DFT results

| Compound | System | Theory | Remark | Result |
|---|---|---|---|---|
| a-InGaO (In:Ga = 1:2) | O atom (bonded to 2 In and 1 Ga; 3.44 Å from the defect) at an O vacancy holding one H (charge -1; as H on metal; the missing O was bonded to 2 Ga; nearest metals Ga at 1.4 Å, Ga at 1.7 Å, Ga at 2.6 Å, In at 2.9 Å and In at 3.5 Å) | DFT-r2SCAN | such values missed their lab check; a learned potential made the glass; metals trap two of the electrons, and in HSE06 such forms are almost never as stable as charge +1 | oxygen-17 quadrupolar coupling C_Q 3.60 MHz; ηQ 0.18 |
| a-InZnO (In:Zn = 2:1) | O atom (of a hydroxyl; neighbours In at 2.20 Å (which has 5 O), In at 2.32 Å (6 O), In at 2.41 Å (6 O); H at 1.027 Å; 1.03 Å from the defect) at an O vacancy holding two H (charge +2; as one H on metal and a hydroxyl; the missing O was bonded to 2 In and 2 Zn; nearest metals Zn at 2.2 Å, In at 2.2 Å, Zn at 2.3 Å, In at 2.6 Å and In at 2.9 Å) | HSE06 on r²SCAN geometries | such values missed their lab check; a learned potential made the glass; includes a lasting rearrangement of the glass; the sign means little, as η is near 1 | oxygen-17 quadrupolar coupling C_Q 3.31 MHz; ηQ 0.67 |
| amorphous In-Zn oxide (In:Zn = 1:3) | O atom (bonded to 3 In and 1 Zn; 3.12 Å from the defect) at an O vacancy (charge +2; the missing O was bonded to 2 In and 2 Zn; nearest metals In at 2.4 Å, In at 2.5 Å, Zn at 2.5 Å, Zn at 2.9 Å and Zn at 2.9 Å) | LAK on r²SCAN geometries | such values missed their lab check; a learned potential made the glass | oxygen-17 quadrupolar coupling C_Q -4.38 MHz |
| a-GaZnO (Ga:Zn = 2:1) | O atom (bonded to 2 Ga and 1 Zn; 2.69 Å from the defect) at interstitial H (charge -1; as a hydroxyl; nearest metals Ga at 2.5 Å, Zn at 2.5 Å, Zn at 2.5 Å, Ga at 3.0 Å and Ga at 3.0 Å) | LAK on r²SCAN geometries | such values missed their lab check; a learned potential made the glass; metals trap two of the electrons; includes a lasting rearrangement of the glass | oxygen-17 quadrupolar coupling C_Q 5.40 MHz |
| a-InGaO (In:Ga = 3:1) | O atom (bonded to 4 In at 2.10 to 2.46 Å), pristine structure from quench run 5 | r²SCAN with semicore states | such values missed their lab check; a learned potential made the glass | oxygen-17 quadrupolar coupling C_Q -2.12 MHz |
| a-InGaO (In:Ga = 1:5) | O atom (bonded to 3 Ga; 3.36 Å from the defect) at interstitial H (charge -1; as a hydroxyl; nearest metals Ga at 2.4 Å, Ga at 2.5 Å, In at 2.6 Å, Ga at 3.0 Å and Ga at 3.1 Å) | LAK on r²SCAN geometries | such values missed their lab check; a learned potential made the glass; metals trap two of the electrons, and in HSE06 such forms are almost never as stable as charge +1 | oxygen-17 quadrupolar coupling C_Q 4.40 MHz |
| a-InGaO (In:Ga = 1:1) | O atom (bonded to 2 In and 1 Ga; 3.03 Å from the defect) at an O vacancy holding one H (charge +1; as H on metal; the missing O was bonded to 2 In and 2 Ga; nearest metals Ga at 2.1 Å, In at 2.2 Å, Ga at 2.4 Å, In at 2.9 Å and In at 3.4 Å) | HSE06 on r²SCAN geometries | such values missed their lab check; a learned potential made the glass; the structure isn't a minimum in HSE06 | oxygen-17 quadrupolar coupling C_Q 6.67 MHz |
| amorphous Ga-Zn oxide (Ga:Zn = 5:1) | O atom (of a hydroxyl; neighbours Ga at 1.94 Å (which has 3 O), Ga at 2.03 Å (6 O), Zn at 2.10 Å (5 O); H at 1.019 Å; 1.02 Å from the defect) at interstitial H (charge -1; as a hydroxyl; nearest metals Zn at 2.5 Å, Ga at 2.5 Å, Ga at 2.6 Å, Ga at 2.6 Å and Ga at 2.8 Å) | LAK on r²SCAN geometries | such values missed their lab check; a learned potential made the glass; metals trap two of the electrons | oxygen-17 quadrupolar coupling C_Q 4.31 MHz; ηQ 0.67 |
| amorphous In-Ga-Zn oxide (In:Ga:Zn = 2:1:1) | O atom (bonded to 2 In and 1 Ga; 3.76 Å from the defect) at interstitial H (charge -1; as H on metal; nearest metals In at 1.8 Å, Ga at 1.9 Å, Ga at 2.7 Å, Ga at 3.2 Å and In at 3.2 Å) | DFT-r2SCAN | such values missed their lab check; a learned potential made the glass; the structure isn't a minimum in HSE06; usually not the lowest form at this charge; includes a lasting rearrangement of the glass | oxygen-17 quadrupolar coupling C_Q 4.46 MHz; ηQ 0.75 |
| amorphous 2:1:3 indium-gallium-zinc oxide | O atom (bonded to 2 In and 1 Ga; to 3 In and 1 Ga without the defect; 2.25 Å from the defect) at an O vacancy (charge +2; the missing O was bonded to 3 In and 1 Zn; nearest metals Zn at 2.1 Å, In at 2.2 Å, In at 2.4 Å, In at 2.6 Å and In at 3.5 Å) | DFT-r2SCAN | such values missed their lab check; a learned potential made the glass; includes a lasting rearrangement of the glass | oxygen-17 quadrupolar coupling C_Q 6.00 MHz; ηQ 0.44 |
| amorphous 1:4:1 indium-gallium-zinc oxide | O atom (bonded to 1 In, 2 Ga and 1 Zn; 3.61 Å from the defect) at an O vacancy (charge 0; the missing O was bonded to 2 Ga and 1 Zn; nearest metals Ga at 1.5 Å, Ga at 1.6 Å, Zn at 2.7 Å, Ga at 3.0 Å and Ga at 3.5 Å) | HSE06 on r²SCAN geometries | such values missed their lab check; a learned potential made the glass | oxygen-17 quadrupolar coupling C_Q 4.85 MHz |
| amorphous 4:1:1 indium-gallium-zinc oxide | O atom (bonded to 3 Ga; to 1 In and 3 Ga without the defect; 2.68 Å from the defect) at interstitial H (charge -1; as a hydroxyl; nearest metals In at 2.6 Å, In at 2.7 Å, In at 2.7 Å, In at 2.7 Å and In at 2.7 Å) | DFT-r2SCAN | such values missed their lab check; a learned potential made the glass; the structure isn't a minimum in HSE06; it may ionize in a larger cell; metals trap two of the electrons, and in HSE06 such forms are almost never as stable as charge +1 | oxygen-17 quadrupolar coupling C_Q 4.25 MHz; ηQ 0.40 |
| a-InGaO (In:Ga = 2:1) | O atom (bonded to 3 In and 1 Ga; 2.91 Å from the defect) at interstitial H (charge -1; as H on metal; nearest metals Ga at 1.7 Å, In at 1.9 Å, Ga at 3.0 Å, In at 3.2 Å and In at 3.4 Å) | LAK on r²SCAN geometries | such values missed their lab check; a learned potential made the glass; the structure isn't a minimum in HSE06; usually not the lowest form at this charge | oxygen-17 quadrupolar coupling C_Q -1.83 MHz |
| a-GaZnO (Ga:Zn = 1:2) | O atom (bonded to 1 Ga and 3 Zn; to 1 Ga and 2 Zn without the defect; 3.58 Å from the defect) at an O vacancy holding one H (charge -1; as H on metal; the missing O was bonded to 2 Ga and 1 Zn; nearest metals Zn at 1.8 Å, Ga at 1.9 Å, Ga at 2.1 Å, Zn at 2.7 Å and Ga at 3.4 Å) | LAK on r²SCAN geometries | such values missed their lab check; a learned potential made the glass; metals trap two of the electrons, and in HSE06 such forms are almost never as stable as charge +1 | oxygen-17 quadrupolar coupling C_Q 3.34 MHz |
| amorphous In-Ga-Zn oxide (In:Ga:Zn = 1:1:2) | O atom (bonded to 2 Ga and 1 Zn; 2.85 Å from the defect) at interstitial H (charge +1; as a hydroxyl; nearest metals Ga at 2.5 Å, In at 2.6 Å, In at 2.7 Å, Ga at 2.9 Å and Zn at 3.0 Å) | LAK on r²SCAN geometries | such values missed their lab check; a learned potential made the glass | oxygen-17 quadrupolar coupling C_Q 3.72 MHz |
| amorphous 2:3:1 indium-gallium-zinc oxide | O atom (bonded to 3 In and 1 Ga; 2.98 Å from the defect) at an O vacancy (charge +2; the missing O was bonded to 1 In, 1 Ga and 1 Zn; nearest metals Zn at 2.3 Å, In at 2.4 Å, Ga at 2.6 Å, In at 3.0 Å and In at 3.2 Å) | LAK on r²SCAN geometries | such values missed their lab check; a learned potential made the glass; includes a lasting rearrangement of the glass | oxygen-17 quadrupolar coupling C_Q -1.20 MHz |